Computed values

Compound	Case	Method	Remark	Result
the gas-phase protolysis IrCl3 + (CH3)3CNH2 → Ir((CH3)3CNH)Cl2 + HCl	-	transition-state theory with Eckart tunneling on ωB97M-V//ωB97X-D3(BJ)	this method missed its lab check on rates; needs a change of spin, so may be far slower; overstated, as the saddle lies below the reactants; the pair may be trapped as a complex; strong spin-orbit coupling is left out	log10 of the reaction probability per collision (100 °C, triplet path, high-pressure limit) -3.7; log10 of the reaction probability per collision (200 °C, triplet path, high-pressure limit) -4.2; log10 of the reaction probability per collision (300 °C, triplet path, high-pressure limit) -4.4; log10 of the reaction probability per collision (400 °C, triplet path, high-pressure limit) -4.6
vapor-phase ligand metathesis of PtF6 with SiH2Cl2 giving PtClF5 and SiH2ClF	-	transition-state theory with Eckart tunneling on ωB97M-V//ωB97X-D3(BJ)	not checked against measurements; in ωB97M-V at 300 °C it's limited by collisions, so only an upper bound; a lower saddle may exist; overstated, as the saddle lies below the reactants; strong spin-orbit coupling is left out	log10 of the reaction probability per collision (100 °C, high-pressure limit) 0.0; log10 of the reaction probability per collision (200 °C, high-pressure limit) 0.0; log10 of the reaction probability per collision (300 °C, high-pressure limit) 0.0; log10 of the reaction probability per collision (400 °C, high-pressure limit) 0.0
gas-phase silylation Ir(cod)Cp + SiH4 → Ir(SiH3)(cod) + CpH	cod: 1,5-cyclooctadiene	transition-state theory with Eckart tunneling on ωB97M-V//ωB97X-D3(BJ)	not checked against measurements; in ωB97M-V at 300 °C it's limited by the products' separation, so only an upper bound; a lower saddle may exist	log10 of the reaction probability per collision (100 °C, high-pressure limit) -26.4; log10 of the reaction probability per collision (200 °C, high-pressure limit) -20.3; log10 of the reaction probability per collision (300 °C, high-pressure limit) -16.4; log10 of the reaction probability per collision (400 °C, high-pressure limit) -14.2
the gas-phase reaction MoOF4 + Si(OCH3)(OSiH3)3 → Mo(OSi(OSiH3)3)(CH3O)F4	second reactant: a molecular model of a methoxy group; surface modeled: silica	transition-state theory with Eckart tunneling on ωB97M-V//ωB97X-D3(BJ) (ωB97X-V for some structures)	not checked against measurements	log10 of the reaction probability per collision (100 °C, high-pressure limit) -15.4; log10 of the reaction probability per collision (200 °C, high-pressure limit) -13.7; log10 of the reaction probability per collision (300 °C, high-pressure limit) -12.6; log10 of the reaction probability per collision (400 °C, high-pressure limit) -11.8
gas-phase reaction between SiCl(CH3)3 and atomic O yielding SiCl(CH2)(CH3)2 and OH by abstraction	-	transition-state theory with Eckart tunneling on ωB97M-V//ωB97X-D3(BJ)	-	log10 of the reaction probability per collision (100 °C, high-pressure limit) -5.1; log10 of the reaction probability per collision (200 °C, high-pressure limit) -4.7; log10 of the reaction probability per collision (300 °C, high-pressure limit) -4.3; log10 of the reaction probability per collision (400 °C, high-pressure limit) -4.1
vapor-phase ligand metathesis of Mo(CH2CHCH2)4 with BH3 giving MoH(CH2CHCH2)3 and BH2CH2CHCH2	-	transition-state theory with Eckart tunneling on ωB97M-V//ωB97X-D3(BJ)	not checked against measurements; the pair may be trapped as a complex	log10 of the reaction probability per collision (100 °C, high-pressure limit) -10.9; log10 of the reaction probability per collision (200 °C, high-pressure limit) -9.5; log10 of the reaction probability per collision (300 °C, high-pressure limit) -8.5; log10 of the reaction probability per collision (400 °C, high-pressure limit) -7.8
the gas-phase ligand exchange Sn(CH3)4 + BH3 → SnH(CH3)3 + BH2CH3	-	transition-state theory with Eckart tunneling on ωB97M-V//ωB97X-D3(BJ)	not checked against measurements	log10 of the reaction probability per collision (100 °C, high-pressure limit) -6.4; log10 of the reaction probability per collision (200 °C, high-pressure limit) -5.8; log10 of the reaction probability per collision (300 °C, high-pressure limit) -5.4; log10 of the reaction probability per collision (400 °C, high-pressure limit) -5.0
the gas-phase protolysis Ni(CH2CHCH2)Cp + H2O2 → Ni(OOH)Cp + CH3CHCH2	-	transition-state theory with Eckart tunneling on ωB97M-V//ωB97X-D3(BJ)	this method missed its lab check on rates; needs a change of spin, so may be far slower; another path, which needs no crossing of spins, may set the rate	log10 of the reaction probability per collision (100 °C, triplet path, high-pressure limit) -11.9; log10 of the reaction probability per collision (200 °C, triplet path, high-pressure limit) -10.2; log10 of the reaction probability per collision (300 °C, triplet path, high-pressure limit) -9.1; log10 of the reaction probability per collision (400 °C, triplet path, high-pressure limit) -8.3